formula; symmetry; system; method; remark; result; measured
lithium calcium silicate (100) surface; I-42m; 10.0 Å film; r²SCAN; -; ionization potential 7.1 eV; -
W2S3Te; Pmn2_1; 2D sheet, 1 layer; DFT-LDA; -; theoretical minimum direct energy gap 1.653 eV; -
HfTi2N3; P-3m1; -; GGA-PBE; -; "a-axis length 3.094 Å; lattice parameter c 7.483 Å"; -
Bi2BrI5; Cm; 2D sheet, 2 layers; r2SCAN+D4; doubtful; ionization potential 6.8 eV; -
SnHf2SiO8; Imm2; neutral Hf vacancy (site 1 of 2), 24-atom cell, from the pure elements; GGA-PBEsol; doubtful; formation energy 16.6 eV; -
zinc-blende gallium(III) nitride (110) surface; F-43m; 6.4 Å film; GGA-PBE; -; theoretical electronic band gap 1.5 eV; bulk GaN (zincblende, F-43m): band gap = 3.27 eV (direct)
Ca2SbCl (11-20) surface; P3m1; 6.9 Å film; HSE06@PBE; -; theoretical minimum direct energy gap 1.689 eV; -
C54 titanium disilicide (001) surface; -; 6.4 Å film; GGA-PBEsol; -; DOS within ~0.2 eV of EF 0.881 states/eV per atom; -
gold (001) surface; -; 8.2 Å film; PBE+SOC; -; DOS within ~0.2 eV of EF 0.293 states/eV per atom; -
InFe3O6; R3; -; optB88-vdW; -; largest local magnetic moment (spin contribution) 3.721 Bohr magnetons; -
Hf2TiS6; C2/m; sheet, 2 layers; PBE+D3(BJ); -; ionization potential 6.1 eV; -
WC-type niobium mononitride (11-20) surface; -; 5.9 Å film; PET-OMat-S (machine-learned potential); -; surface formation energy 2.7 J m-2; -
hexagonal zinc sulphide; -; -; GGA-PBE; -; theoretical minimum direct energy gap 2.078 eV; band gap = 3.91 eV (2H, 2 K, gap at Gamma)
Cu3VSe3S; R3m; -; DFT-LDA; -; E_f -0.5 eV/atom; -
ruthenium arsenide (001) surface; Pnma; 6.3 Å film; GGA-PBEsol; -; surface formation energy 1.7 J m-2; -
Pb3C2Ge; P3m1; B atom occupying a C lattice site (B_C) (site 2 of 2), 25% B; r²SCAN; -; DOS within ~0.4 eV of EF 0.224 states/eV per atom; -